Simulation summary

| crystal | space group | case | theory | computed least direct gap [eV] | expt. |
|---|---|---|---|---|---|
| ZnS2 | Pa-3 | - | GGA-PBEsol | 1.47 | - |
| rock-salt SnTe | Fm-3m | on the r2SCAN+rVV10 structure | HSE06 with spin-orbit coupling | 0.07 | band gap = 0.18 eV (NaCl type, at L) |